TaFeAl10 (P312, trigonal) | PBE (remark: doubtful: it includes the strain energy of another functional's geometry) | heat of formation -0.1 eV per atom
Pb3S2Te (I4/mmm, tetragonal) | PBE (remark: doubtful: it includes the strain energy of another functional's geometry) | heat of formation -0.4 eV per atom